Computed values

When tetragonal WSi2 (I4/mmm) (C11b-type structure, under isotropic tensile stress) is calculated with r2SCAN meta-GGA (remark: past the first instability in r2SCAN), the shortest interatomic distance d(W–Si) at the highest stress for pairs that were neighbours before straining is 2.87 Å, the largest separation of initially neighbouring tungsten and silicon atoms at the highest stress reached is 3.03 Å, the shortest interatomic distance d(Si–Si) at the highest stress for pairs that were neighbours before straining is 2.68 Å and the d_max(Si–Si) at peak stress over the neighbour pairs of the undeformed lattice is 3.05 Å.
When W_Mo at the (112)[1-10] STGB in C11b MoSi2 (2.44 at/nm² of solute) is calculated with r2SCAN meta-GGA (remark: the solute's site lies off the boundary plane), the minimum W-Si distance is 2.59 Å, the net atomic charge of the W solute from Bader analysis is 0.32 e and the grain boundary expansion relative to the clean boundary, measured along the boundary normal is 0.00 Å.